monoclinic W₄Se₇Te [Pm, No. 6] by GFN1-xTB (tight binding) -> bulk modulus B_0 61 GPa
Fe5Ni [Cmmm] by SevenNet-0 (machine-learned potential) -> bulk modulus B_0 82 GPa
monoclinic TaVF [Cm, No. 8] by PET-MAD-S 1.6 (machine-learned potential) (remark: doubtful: it relaxed to a cell whose proportions differ from the given one's by over 8%) -> bulk modulus B_0 151 GPa
CdAlInTe4 [I-4] by PET-OMat-S+D3(BJ) (machine-learned potential) -> bulk modulus B_0 31 GPa
tetragonal AlInP₂ [P4̄m2, No. 115] by DFT (LDA) -> bulk modulus B_0 80 GPa
monoclinic YNbO₄ (yttrium orthoniobate) [P2/c, No. 13] by DFT-PBEsol -> bulk modulus B_0 161 GPa
Li2AgNbS4 [P-42m] by PET-MAD-S 1.6+D3(BJ) (machine-learned potential) -> bulk modulus B_0 17 GPa
cubic K₄Br₃Cl [Im3̄m, No. 229] by PET-OMat-S (machine-learned potential) -> bulk modulus B_0 16 GPa
fcc copper by PET-OMat-S (machine-learned potential) -> bulk modulus B_0 145 GPa [experimental value: bulk modulus = 138 GPa (fcc)]
Si3Ge2Sn [P3m1] by DFT-PBEsol -> bulk modulus B_0 72 GPa
K2AgAs [Cmcm] by DFT-PBEsol -> bulk modulus B_0 23 GPa
orthorhombic SnSiO₄ [C222₁, No. 20] by DFT-PBEsol -> bulk modulus B_0 10 GPa
triclinic Mg₄SnGeSi₂N₈ [P1, No. 1] by SevenNet-0 (machine-learned potential) -> bulk modulus B_0 150 GPa
trigonal NbVN₂ [P3m1, No. 156] by DFT-PBEsol -> bulk modulus B_0 246 GPa
tetragonal In₃Sb₂P [I4̄m2, No. 119] by DFT-PBE -> bulk modulus B_0 42 GPa
Si6SnGe5 [P31m] by GFN1-xTB (tight binding) -> bulk modulus B_0 77 GPa
orthorhombic Al₄P₃As [Amm2, No. 38] by MACE-MPA-0 (machine-learned potential) -> bulk modulus B_0 95 GPa
monoclinic Ga₃AlSb₂As₂ [Pm, No. 6] by PET-OMat-S (machine-learned potential) -> bulk modulus B_0 52 GPa
orthorhombic RuCuAl₂ [Cmme, No. 67] by MACE-MPA-0 (machine-learned potential) -> bulk modulus B_0 162 GPa
Gd2LuScO6 [P21/c] by SevenNet-l3i5 (machine-learned potential) -> bulk modulus B_0 152 GPa
orthorhombic Ti₄Ta₂NbVSi₈ [Cmmm, No. 65] by DFT-PBE -> bulk modulus B_0 150 GPa
tetragonal In₄AsP₂Sb [I4̄2m, No. 121] by MACE-MPA-0 (machine-learned potential) -> bulk modulus B_0 54 GPa
cubic Cd₄Se₃S [P4̄3m, No. 215] by SevenNet-0 (machine-learned potential) -> bulk modulus B_0 46 GPa
monoclinic TaWMo₂ [P2/m, No. 10] by PET-OMat-S (machine-learned potential) -> bulk modulus B_0 249 GPa